First-principles data

C3OSc8Se3 in #166 by DFT (PBEsol) → density of states within about 0.4 eV of the Fermi level 0.408 states/eV per atom